DFT results

Q: What does ωB97M-V//r²SCAN+rVV10 with a CCSD(T) cluster correction give for the etch step (*Si)2(*SiH)SiF + HF(g) + NH3(g) → (*Si)2SiF2 + *SiH2 + NH3(g) (HF breaking the Si-Si dimer bond, with NH3 as the proton's relay) on mono-H-terminated Si(100)-(2×1) (one H bonded to each dimer atom) (surface area of 1.18 nm² per cell) (remark: r2SCAN+rVV10 missed its lab check on barriers; a higher saddle may lie on the way; the saddle covers only a later part of the step; the saddle covers only part of the step)?
A: The activation energy of the reverse reaction, measured from the adsorbed products is 1.47 eV.